DFT results

Task: estimate the LAK ΔSCF on r²SCAN geometries result for a Ti atom (bonded to 5 N at 1.92 to 2.14 Å; 2.2 Å from the defect's centre; 0.3 Å into the electrode from the electrode's outer plane) at an O vacancy (1.9 Å into the amorphous ZrO2 from the electrode's outer plane) in a stack of amorphous ZrO<sub>2</sub> layer between (001)-oriented TiN electrodes with an additional 5.2 oxygen atoms per square nanometre (remark: atoms' shifts narrowly missed their lab check; one small model of the interface; a lower structure may be missing).
Answer: core-level Ti 2p binding-energy shift (relative to the same atom without the defect) -0.71 eV

Q: What does r²SCAN ΔSCF give for Pt on Ti's site in rutile TiO2 in P42/mnm (charge 0, atom: Ti with 6 O at 1.93 to 1.98 Å, 3.6 Å from the defect) (remark: such values missed their lab check, which had only other elements)?
A: The core-level Ti 2p binding-energy shift (relative to the perfect crystal) is -0.09 eV, the initial-state part of the Ti 2p shift (relative to the perfect crystal) is -0.07 eV and the final-state (screening) part of the Ti 2p shift (relative to the perfect crystal) is -0.02 eV.

Q: What does HSE06 ΔSCF on r²SCAN geometries give for Ti on Hf's site next to interstitial N in monoclinic HfO2 in P21/c (charge +1, atom: Ti with 1 N at 2.01 Å and 7 O at 2.04 to 2.17 Å, part of the defect) (remark: such values missed their lab check, which had only other elements)?
A: The core-level Ti 2p binding-energy shift (relative to Ti on Hf's site at charge 0) is -0.54 eV.

Q: What does r²SCAN ΔSCF give for a Ti atom (bonded to 2 C at 2.02 Å, 1 F at 2.14 Å and 2 Al at 2.77 to 2.88 Å; bonded to the added F; 2.1 Å into the electrode from the electrode's other outer plane) at interstitial F (4.1 Å into the electrode from the electrode's outer plane) in a stack of metal-insulator-metal stack (monoclinic HfO<sub>2</sub>(001), Ti<sub>3</sub>AlC(001) electrodes) (remark: atoms' shifts narrowly missed their lab check; one small model of the interface; the stack's own moments are left out)?
A: The core-level Ti 2p binding-energy shift (relative to the same atom without the defect) is 0.24 eV.

Q: What does LAK ΔSCF on r²SCAN geometries give for a Ti atom (bonded to 3 N at 2.08 to 2.09 Å and 2 O at 2.17 to 2.28 Å; 3.3 Å from the defect's centre; in the electrode's outer plane that the polarization points towards) at H on O's site (1.9 Å into the orthorhombic Hf0.5Zr0.5O2 from the electrode's outer plane that the polarization points towards) in a stack of orthorhombic Hf0.5Zr0.5O2 between TiN(111) electrodes with 5.6 more O per nm² (remark: atoms' shifts narrowly missed their lab check; one small model of the interface; the oxide has a head-to-head domain wall)?
A: The core-level Ti 2p binding-energy shift (relative to the same atom without the defect) is -0.12 eV.